Calculated properties

Within DFT-PBEsol, LaOs3Si2 (P6/mmm) (-1% uniaxial strain along [11-20]) is found to have an axial stress under uniaxial loading (tensile positive) of -1.569 GPa. Within DFT-PBEsol, Cs3CuO (P63/mmc, hexagonal) (uniaxial [1-100] strain of -0.5%) (remark: doubtful) is found to have an axial stress under uniaxial loading (tensile positive) of -0.030 GPa. TaNiAl2 (I-4m2) (+3% uniaxial strain along [110]) was studied in DFT (LDA) (remark: doubtful), where its axial stress under uniaxial loading (tensile positive) equals 6.743 GPa. Within DFT-PBEsol, Ba4Ti2PtO10 (Cmce) (+3% uniaxial strain along [010]) is found to have an axial stress under uniaxial loading (tensile positive) of 3.161 GPa. Within DFT-PBEsol, CoCu (P-6m2, hexagonal) (+2% [11-20] uniaxial strain, lateral dimensions fixed) (remark: doubtful) is found to have an axial stress under uniaxial loading (tensile positive) of 6.088 GPa. Within DFT-r2SCAN, Pb3CdSeTe3 (Pmmm) (-3.6% uniaxial strain along [010]) is found to have an axial stress under uniaxial loading (tensile positive) of -4.972 GPa. O3-NaCoO2 (R-3m) (+1.6% uniaxial strain along [1-100]) was studied in DFT-r2SCAN, where its axial stress under uniaxial loading (tensile positive) equals 4.944 GPa. TiTa8AlC6 (P-6m2, hexagonal) (uniaxial [11-20] strain of -3%) was studied in DFT-PBE, where its axial stress under uniaxial loading (tensile positive) equals -11.50 GPa. fcc Cu (+2.4% [111] uniaxial strain, lateral dimensions fixed) was studied in DFT-PBEsol (remark: doubtful), where its axial stress under uniaxial loading (tensile positive) equals 6.282 GPa. Within DFT (LDA), ordered Si0.125Ge0.875 (P3m1, trigonal) (uniaxial [0001] strain of -3%) is found to have an axial stress under uniaxial loading (tensile positive) of -4.706 GPa. Within DFT-PBEsol, In2GaSb2Bi (Imm2, orthorhombic) (uniaxial [001] strain of -4.5%) is found to have an axial stress under uniaxial loading (tensile positive) of -1.431 GPa. Within PET-OMat-S (machine-learned potential), Co2PtPd (Cmmm) (+2% uniaxial strain along [001], other dimensions held) is found to have an axial stress under uniaxial loading (tensile positive) of 6.035 GPa. Within DFT-PBE, stannite Cu2MnSnS4 (I-42m, tetragonal) (uniaxial [100] strain of +1.5%) (remark: doubtful) is found to have an axial stress under uniaxial loading (tensile positive) of 0.798 GPa. Within DFT-PBEsol, Cr3O (P-31c) (+2.4% uniaxial strain along [0001]) (remark: doubtful) is found to have an axial stress under uniaxial loading (tensile positive) of 3.359 GPa. Within PBE+D3, BiSb (P21/m, monoclinic) (-3% [001] uniaxial strain, lateral dimensions fixed) is found to have an axial stress under uniaxial loading (tensile positive) of -3.673 GPa. Within DFT-r2SCAN, Th2Sn3Bi3 (R-3m, rhombohedral) (uniaxial [0001] strain of -3%) is found to have an axial stress under uniaxial loading (tensile positive) of -2.451 GPa. Tl2Ba2CuO6 (I4/mmm) (-1.5% uniaxial strain along [001], other dimensions held) was studied in DFT-PBEsol (remark: doubtful), where its axial stress under uniaxial loading (tensile positive) equals -2.075 GPa. AgCu3O2 (Cmce, orthorhombic) (uniaxial [100] strain of +2%) was studied in DFT-PBE (remark: doubtful), where its axial stress under uniaxial loading (tensile positive) equals 0.558 GPa. In5GaSb6 (Pm, monoclinic) (uniaxial [010] strain of +1.2%) was studied in DFT-PBEsol, where its axial stress under uniaxial loading (tensile positive) equals 0.657 GPa. Within DFT-PBE, TbIrSi2 (Immm) (-3% uniaxial strain along [100], other dimensions held) is found to have an axial stress under uniaxial loading (tensile positive) of -7.164 GPa. Within rev-vdW-DF2, ordered W0.25Mo0.75Te2 (Imm2, orthorhombic) (+3.6% [001] uniaxial strain, lateral dimensions fixed) is found to have an axial stress under uniaxial loading (tensile positive) of 4.066 GPa. Within DFT-PBEsol, gamma-Ge3N4 (+3% [001] uniaxial strain, lateral dimensions fixed) is found to have an axial stress under uniaxial loading (tensile positive) of 10.77 GPa. Nb4C3Si MAX phase (uniaxial [0001] strain of -3%) was studied in DFT-r2SCAN, where its axial stress under uniaxial loading (tensile positive) equals -8.263 GPa. Within rVV10, AlCu (R-3m, rhombohedral) (+2.4% [0001] uniaxial strain, lateral dimensions fixed) (remark: doubtful) is found to have an axial stress under uniaxial loading (tensile positive) of 5.536 GPa.